Calculated properties

We ran DFT-PBEsol on Sr2CrHfO6 (Fm-3m) and found that its magnetization M is 0.2 μ_B/atom.